DFT results

r²SCAN predicts that the 8 non-hydroxyl O atoms (those within 4 Å of the defect) at interstitial H (charge -1; as a hydroxyl; nearest metals Zn at 2.4 Å, Zn at 2.5 Å, Zn at 2.6 Å, In at 3.1 Å and Ga at 3.3 Å) in a-InGaZnO4 at a low density of 5.24 g/cm³ (remark: not checked against measurements; a learned potential made the glass; metals trap two of the electrons, and in HSE06 such forms are almost never as stable as charge +1; includes a lasting rearrangement of the glass; without the cell's charged background, about 0.2 eV higher per unit of positive charge) has a mean initial-state ΔEB(O 1s) relative to the same atoms with no defect of -0.03 eV.